Calculated properties

antipolar Pbca-Hf<sub>0.5</sub>Zr<sub>0.5</sub>O<sub>2</sub> with 12.5% of the host cations replaced by scandium and 3.12% of the oxygen sites left vacant to compensate, clamped to the polar phase's (111) plane at 0% biaxial strain, in its own lowest orientation, one quasi-random Hf14Zr14Sc4O62 cell
functional: r²SCAN
remark: not checked against measurements
calculated band gap (counting any defect levels): 4.21 eV

normal Si-Si bond near the interface between SiO<sub>2</sub> and Si<sub>0.75</sub>Ge<sub>0.25</sub>(001) strained to the Si lattice constant, 1.6 Å into the Si0.75Ge0.25 from interface 1, total charge 0, reaction: Si-Si + H2S → Si-SH + H-Si
functional: RPBE
remark: one path at one site in one model; an end point may not be fully relaxed; the reactants have a lower arrangement; the products have a lower arrangement; not checked against measurements
reaction energy (negative = exothermic): 1.08 eV